Compound, Space group, Theory, Remark, Energy of mixing from Ba2BiNbO6 and Sr2BiNbO6 in the I4/m structure [meV/atom]
BaSrBiNbO₆, I4̄, TPSS, doubtful: it includes the strain energy of another functional's geometry, 0.754